First-principles data

r2SCAN predicts that ordered Hg$_{0.25}$Zn$_{0.75}$Se [P3m1, trigonal] (remark: without LO-TO splitting) has a maximum zone-center phonon frequency (no LO-TO splitting) of 234 cm^-1.
rev-vdW-DF2 gives moschelite (dimercury diiodide) [I4/mmm, tetragonal] (uniaxial strain ε = +0.75% along [100]) a strain energy of 0.008 meV/atom and a uniaxial stress (tension positive) of -0.021 GPa.
SevenNet-l3i5 (machine-learned potential) gives MnCoPd$_{3}$Ni$_{3}$ [P-4m2, tetragonal] an elastic stiffness c44 of 88.83 GPa, a Poisson's ratio (Voigt–Reuss–Hill average) of 0.336, a polycrystalline P-wave velocity of 5.213 km s⁻¹, a polycrystalline transverse sound velocity of 2.592 km s⁻¹ and an elastic Debye temperature θ$_{D}$ of 368.9 K.
SCAN gives Ta6AgAl [Pm-3] (+1.5% biaxial strain in the (001) plane) an electronic density of states near the Fermi level (within about 0.2 eV) of 1.286 states/eV per atom.